Calculated properties

With transition-state theory on r2SCAN+rVV10 with PBEsol's prefactor, we obtain for isolated Bi(ads) at step B (triangular microfacet) of Pd(111) (remark: this method missed its lab check on barriers; the slab's magnetism may be an artefact) a hopping rate per path along the step edge, at its foot, at 25 °C of 200 s⁻¹, a hopping rate per path along the step edge, at its foot, at 100 °C of 19000 s⁻¹, a hopping rate per path along the step edge, at its foot, at 250 °C of 3.4e+06 s⁻¹ and a hopping rate per path along the step edge, at its foot, at 400 °C of 6.1e+07 s⁻¹. Calculations on the second transition state in the aqueous cleavage of the Si-Si bond of SiF3-SiH2BH3⁻ (a cluster model of boron-doped silicon) by water (3 further explicit waters, in pure water, associative path; at this point: Si-Si breaks and H transfer) with ωB97M-V/SMD//B3LYP-D4 yield a Wiberg bond index of the Si–Si bond to the leaving group of 0.52, a partial charge on the central Si from IAO population analysis of 1.72 e and an IAO partial charge of the leaving silicon atom of 0.38 e.